First-principles data

Si–H bond scission by HF(aq) in the Si(SiH3)3–H cluster model of Si, 2 further explicit waters, etchant at 1 mol/L, an alternative to the lowest path found, direct path with no adduct by DLPNO-CCSD(T)/CBS//B3LYP-D4 plus ωB97M-V/SMD solvation (remark: this method missed its lab check) => Gibbs energy of activation at 25 °C taken as the largest increase from the reactants or any preceding minimum 159.7 kJ/mol
H3PO4-mediated hydrolytic scission of the Si–O bond in aqueous Si(OH)3-OGa(OH)2(H2O) (a molecular model of gallium silicate), 3 further explicit waters, etchant at 1 mol/L, an alternative to the lowest path found, associative path by ωB97M-V/C-PCM//B3LYP-D4 (remark: this method missed its lab check; the metal has fewer neighbors than in many solids, so may react far more easily than its film; the metal may hold too few waters; forms with a further bridge, which can be much lower, were left out) => Gibbs energy of activation at 25 °C taken as the largest increase from the reactants or any preceding minimum 64.0 kJ/mol
aqueous Si-N acid hydrolysis of Si(NH2)3-NH2 (SiN cluster model) with H3O⁺, no further explicit waters, etchant at 1 mol/L, associative path by ωB97M-V/SMD//B3LYP-D4 (remark: this method missed its lab check; with so few waters the barrier may be far off; ωB97M-V's Si-N barriers are far below those from measured etch rates) => Gibbs energy of activation at 25 °C taken as the largest increase from the reactants or any preceding minimum 62.1 kJ/mol, log10 of the Eyring rate constant per bond (s⁻¹) at 25 °C and 1 M etchant 1.9
aqueous cleavage of the Si-O bond of Si(OH)2-O in the ring Si(OH)2O(Si(OH)2O) (a cluster model of strained SiO2) by H3PO4, 3 further explicit waters, etchant at 1 mol/L, an alternative to the lowest path found, associative path by LC-ωPBE-D3(BJ)/SMD//B3LYP-D4 (remark: this method missed its lab check; a structure keeps a stray imaginary mode) => Gibbs energy of activation at 25 °C taken as the largest increase from the reactants or any preceding minimum 22.1 kJ/mol
Si–O bond-breaking step in the wet etching of SiO2 (modeled by the SiF3-OSiH3 cluster) by CH3COOH(aq), 3 further explicit waters, etchant at 1 mol/L, an alternative to the lowest path found, associative path by ωB97M-V/C-PCM//B3LYP-D4 (remark: this method missed its lab check; a structure keeps a stray imaginary mode) => Gibbs energy of activation at 25 °C taken as the largest increase from the reactants or any preceding minimum 73.1 kJ/mol
Si–Si bond cleavage in the silicon cluster model SiH2(OH)-SiH3 by HF2⁻ in the presence of NH4⁺ in aqueous solution, 3 further explicit waters, etchant at 1 mol/L, its parts already together, a second alternative to the lowest path found, associative path by r2SCAN-D4/SMD//B3LYP-D4 (remark: this method missed its lab check) => Gibbs energy of activation at 25 °C taken as the largest increase from the reactants or any preceding minimum 79.5 kJ/mol
cleavage of the Ga–N bond by aqueous HF2⁻ in the Ga(NH2)2(NH3)-NHGa(NH2)2(NH3) cluster model of GaN, 3 further explicit waters, etchant at 1 mol/L, a path on which the metal first binds the new group by r2SCAN-D4/SMD//B3LYP-D4 (remark: this method missed its lab check; the metal has fewer neighbors than in many solids, so may react far more easily than its film; the metal may hold too few waters; ωB97M-V's barriers on metals are below measured ones; forms with a further bridge, which can be much lower, were left out) => Gibbs energy of activation at 25 °C taken as the largest increase from the reactants or any preceding minimum 53.0 kJ/mol, log10 of the Eyring rate constant per bond (s⁻¹) at 25 °C and 1 M etchant 3.5
HF attack on a Si(OH)3-OSi(OH)3 cluster representing SiO2 with Si–O bond rupture in aqueous medium, 2 further explicit waters, etchant at 1 mol/L, associative path by DLPNO-CCSD(T)/CBS//B3LYP-D4 plus ωB97M-V/SMD solvation (remark: this method missed its lab check) => Gibbs energy of activation at 25 °C taken as the largest increase from the reactants or any preceding minimum 69.3 kJ/mol, log10 of the Eyring rate constant per bond (s⁻¹) at 25 °C and 1 M etchant 0.6